DFT results

- rutile (titania), iron at the titanium position: r2SCAN with HSE06 band edges (remark: a charge may not be stable; this method missed its lab check on levels) ZPL position for electron capture by a center of charge 0 2.22 eV, reorganization energy for electron capture by the q = 0 defect 1.14 eV, average phonon energy for electron capture in charge state 0 74 meV, lower bound on the Huang–Rhys factor S for electron capture in charge state 0 15.3, classical CC-diagram barrier to nonradiative electron trapping by a defect of charge 0 0.26 eV, luminescence band width at 300 K for capture of an electron by the defect with charge 0 0.72 eV
- rutile GeO2 (P42/mnm), interstitial Pd: DFT-HSE06 (remark: a lower state may be missing; this method missed its lab check on levels) ZPL position for electron capture by a center of charge +3 2.18 eV, reorganization energy for electron capture by the q = +3 defect 1.18 eV, average phonon energy for electron capture in charge state +3 73 meV, lower bound on the Huang–Rhys factor S for electron capture in charge state +3 16.2, classical CC-diagram barrier to nonradiative electron trapping by a defect of charge +3 0.22 eV, luminescence peak if a centre of charge +3 captures an electron radiatively 1.01 eV
- rhombohedral bismuth(III) telluride (No. 166), titanium at the bismuth position: DFT-HSE06 (remark: this method missed its lab check on levels) ZPL position for electron capture by a center of charge +1 0.67 eV
- Ga7AlAs8 (No. 216), hafnium at the aluminum position, ordered alloy: r2SCAN with HSE06 band edges (remark: this method missed its lab check on levels) E_ZPL (hole capture, initial charge 0) 1.32 eV, reorganization energy for hole capture by the q = 0 defect 0.08 eV, emission bandwidth at 300 K for hole capture by a center of charge 0 0.15 eV
- calcium fluoride (CaF2) (No. 225), erbium at the calcium position: DFT-HSE06 (remark: this method missed its lab check on levels) E_ZPL (hole capture, initial charge 0) 8.91 eV, reorganization energy for hole capture by the q = 0 defect 1.89 eV, avg. phonon energy (h⁺ capture at q = 0) 45 meV, lower limit of the Huang-Rhys parameter for hole capture at q = 0 42.0, classical nonradiative hole-trapping barrier (defect charge 0 before capture) 6.49 eV, PL peak position for radiative hole capture by the 0 charge state 7.01 eV
- Zn2SnO4 (P4122), K on Zn's site, on the 4c site with 4 O neighbours at a mean 1.99 Å: DFT-HSE06 (remark: a lower state may be missing; a charge may not be stable; not checked against measurements) ZPL position for electron capture by a center of charge 0 2.64 eV, reorganization energy for electron capture by the q = 0 defect 0.87 eV, average phonon energy for electron capture in charge state 0 58 meV, lower bound on the Huang–Rhys factor S for electron capture in charge state 0 15.0, classical CC-diagram barrier to nonradiative electron trapping by a defect of charge 0 0.89 eV, luminescence peak if a centre of charge 0 captures an electron radiatively 1.76 eV
- Ge4SeS3 (No. 2), rhodium at the germanium position, ordered alloy, Wyckoff position 2i with 2 S and 1 Se neighbors at an average distance of 2.48 Å: DD-RSH-CAM (remark: a lower state may be missing) E_ZPL (hole capture, initial charge -1) 0.82 eV, reorganization energy for hole capture by the q = -1 defect 0.35 eV, avg. phonon energy (h⁺ capture at q = -1) 24 meV, lower limit of the Huang-Rhys parameter for hole capture at q = -1 14.6, classical nonradiative hole-trapping barrier (defect charge -1 before capture) 0.16 eV, PL peak position for radiative hole capture by the -1 charge state 0.47 eV
- HfZrO4 (Cmmm), Ag on Zr's site: DD-RSH-CAM ZPL position for electron capture by a center of charge -2 3.35 eV, reorganization energy for electron capture by the q = -2 defect 1.09 eV, average phonon energy for electron capture in charge state -2 75 meV, lower bound on the Huang–Rhys factor S for electron capture in charge state -2 14.5, classical CC-diagram barrier to nonradiative electron trapping by a defect of charge -2 1.16 eV, luminescence peak if a centre of charge -2 captures an electron radiatively 2.25 eV
- Ga3AlP4 (No. 215), potassium at the gallium position, ordered alloy: DD-RSH-CAM E_ZPL (hole capture, initial charge -2) 1.26 eV, reorganization energy for hole capture by the q = -2 defect 0.16 eV, avg. phonon energy (h⁺ capture at q = -2) 33 meV, lower limit of the Huang-Rhys parameter for hole capture at q = -2 4.9, classical nonradiative hole-trapping barrier (defect charge -2 before capture) 1.87 eV, PL peak position for radiative hole capture by the -2 charge state 1.10 eV
- distorted-rutile niobium dioxide (No. 88), interstitial sodium atom: DFT-HSE06 (remark: a lower state may be missing; this method missed its lab check on levels) E_ZPL (hole capture, initial charge 0) 1.22 eV, reorganization energy for hole capture by the q = 0 defect 0.35 eV, avg. phonon energy (h⁺ capture at q = 0) 75 meV, lower limit of the Huang-Rhys parameter for hole capture at q = 0 4.7, classical nonradiative hole-trapping barrier (defect charge 0 before capture) 0.53 eV, PL peak position for radiative hole capture by the 0 charge state 0.87 eV
- magnesium aluminum oxide spinel, cadmium at the magnesium position: DD-RSH-CAM ZPL position for electron capture by a center of charge +1 7.74 eV, reorganization energy for electron capture by the q = +1 defect 1.35 eV, average phonon energy for electron capture in charge state +1 80 meV, lower bound on the Huang–Rhys factor S for electron capture in charge state +1 16.8, classical CC-diagram barrier to nonradiative electron trapping by a defect of charge +1 7.56 eV, luminescence peak if a centre of charge +1 captures an electron radiatively 6.39 eV
- cubic cerium dioxide, interstitial cobalt atom: r2SCAN with HSE06 band edges (remark: a lower state may be missing) E_ZPL (hole capture, initial charge +1) 2.68 eV, reorganization energy for hole capture by the q = +1 defect 0.53 eV, avg. phonon energy (h⁺ capture at q = +1) 37 meV, lower limit of the Huang-Rhys parameter for hole capture at q = +1 14.2, classical nonradiative hole-trapping barrier (defect charge +1 before capture) 2.18 eV, emission bandwidth at 300 K for hole capture by a center of charge +1 0.42 eV
- tungsten(VI) oxide (WO3) (No. 14), interstitial palladium atom: DFT-HSE06 (remark: a lower state may be missing; a charge may not be stable; this method missed its lab check on levels) ZPL position for electron capture by a center of charge +4 1.65 eV, reorganization energy for electron capture by the q = +4 defect 1.15 eV, average phonon energy for electron capture in charge state +4 58 meV, classical CC-diagram barrier to nonradiative electron trapping by a defect of charge +4 0.06 eV
- GaAl3P4 (P-43m), Na on Al's site, an ordered alloy: DD-RSH-CAM ZPL position for electron capture by a center of charge -1 1.26 eV, reorganization energy for electron capture by the q = -1 defect 0.32 eV, average phonon energy for electron capture in charge state -1 35 meV, lower bound on the Huang–Rhys factor S for electron capture in charge state -1 9.3, classical CC-diagram barrier to nonradiative electron trapping by a defect of charge -1 0.68 eV, luminescence peak if a centre of charge -1 captures an electron radiatively 0.94 eV
- silicon carbodiimide nitride (Si2CN4) (No. 41), beryllium at the carbon position: r2SCAN with HSE06 band edges E_ZPL (hole capture, initial charge -2) 3.14 eV, reorganization energy for hole capture by the q = -2 defect 0.88 eV, avg. phonon energy (h⁺ capture at q = -2) 68 meV, classical nonradiative hole-trapping barrier (defect charge -2 before capture) 1.44 eV, emission bandwidth at 300 K for hole capture by a center of charge -2 0.62 eV
- hafnium orthosilicate (HfSiO4) (No. 141), platinum at the hafnium position: DFT-HSE06 E_ZPL (hole capture, initial charge -2) 3.98 eV, reorganization energy for hole capture by the q = -2 defect 1.18 eV, avg. phonon energy (h⁺ capture at q = -2) 62 meV, classical nonradiative hole-trapping barrier (defect charge -2 before capture) 1.65 eV, PL peak position for radiative hole capture by the -2 charge state 2.79 eV, emission bandwidth at 300 K for hole capture by a center of charge -2 0.70 eV
- Al2SbAs (P-4m2), interstitial C, an ordered alloy: r2SCAN+rVV10 with HSE06 band edges (remark: a lower state may be missing) E_ZPL (hole capture, initial charge -1) 0.99 eV, reorganization energy for hole capture by the q = -1 defect 0.34 eV, avg. phonon energy (h⁺ capture at q = -1) 32 meV, lower limit of the Huang-Rhys parameter for hole capture at q = -1 10.6, classical nonradiative hole-trapping barrier (defect charge -1 before capture) 0.31 eV, emission bandwidth at 300 K for hole capture by a center of charge -1 0.33 eV
- 1T-hafnium disulphide (No. 164), iridium at the hafnium position: DFT-HSE06 ZPL position for electron capture by a center of charge 0 1.68 eV, reorganization energy for electron capture by the q = 0 defect 0.32 eV, average phonon energy for electron capture in charge state 0 32 meV, lower bound on the Huang–Rhys factor S for electron capture in charge state 0 10.0, classical CC-diagram barrier to nonradiative electron trapping by a defect of charge 0 1.47 eV, luminescence peak if a centre of charge 0 captures an electron radiatively 1.36 eV
- Mg3CdTe4 (No. 215), interstitial chromium atom, ordered alloy: DD-RSH-CAM (remark: a lower state may be missing; this method missed its lab check on levels) ZPL position for electron capture by a center of charge +2 2.49 eV, reorganization energy for electron capture by the q = +2 defect 0.31 eV, average phonon energy for electron capture in charge state +2 23 meV, lower bound on the Huang–Rhys factor S for electron capture in charge state +2 13.6, classical CC-diagram barrier to nonradiative electron trapping by a defect of charge +2 3.86 eV, luminescence peak if a centre of charge +2 captures an electron radiatively 2.18 eV
- zircon (ZrSiO4), interstitial nickel atom: DFT-HSE06 (remark: a lower state may be missing; this method missed its lab check on levels) E_ZPL (hole capture, initial charge +1) 3.42 eV, reorganization energy for hole capture by the q = +1 defect 1.42 eV, avg. phonon energy (h⁺ capture at q = +1) 64 meV, lower limit of the Huang-Rhys parameter for hole capture at q = +1 22.3, classical nonradiative hole-trapping barrier (defect charge +1 before capture) 0.70 eV, PL peak position for radiative hole capture by the +1 charge state 1.99 eV
- MgZnSe2 (P-4m2), Pd on Zn's site, an ordered alloy: DFT-HSE06 E_ZPL (hole capture, initial charge -1) 1.55 eV, reorganization energy for hole capture by the q = -1 defect 0.34 eV, avg. phonon energy (h⁺ capture at q = -1) 27 meV, lower limit of the Huang-Rhys parameter for hole capture at q = -1 12.4, classical nonradiative hole-trapping barrier (defect charge -1 before capture) 1.09 eV, PL peak position for radiative hole capture by the -1 charge state 1.22 eV
- InAlP2 (No. 115), tin at the aluminum position: DD-RSH-CAM (remark: a lower state may be missing; a charge may not be stable; this method missed its lab check on levels) E_ZPL (hole capture, initial charge 0) 2.15 eV, reorganization energy for hole capture by the q = 0 defect 0.34 eV, avg. phonon energy (h⁺ capture at q = 0) 36 meV, lower limit of the Huang-Rhys parameter for hole capture at q = 0 9.4, classical nonradiative hole-trapping barrier (defect charge 0 before capture) 2.44 eV, PL peak position for radiative hole capture by the 0 charge state 1.81 eV
- YAG (yttrium aluminum garnet), beryllium at the yttrium position: DD-RSH-CAM (remark: this method missed its lab check on levels) ZPL position for electron capture by a center of charge 0 5.33 eV, reorganization energy for electron capture by the q = 0 defect 1.62 eV, average phonon energy for electron capture in charge state 0 67 meV, lower bound on the Huang–Rhys factor S for electron capture in charge state 0 24.1, classical CC-diagram barrier to nonradiative electron trapping by a defect of charge 0 2.13 eV, luminescence peak if a centre of charge 0 captures an electron radiatively 3.71 eV
- Ge4Se3S (No. 2), interstitial oxygen atom, ordered alloy: r2SCAN+rVV10 with HSE06 band edges (remark: a lower state may be missing) ZPL position for electron capture by a center of charge -1 0.83 eV, reorganization energy for electron capture by the q = -1 defect 0.55 eV, classical CC-diagram barrier to nonradiative electron trapping by a defect of charge -1 0.03 eV